Calculated properties

compound	symmetry	system	theory	volume per atom [Å³ per atom]
FeCo3PtNi3	Pmm2	-1.2% uniaxial strain along [010]	MACE-MPA-0 (machine-learned potential)	11.8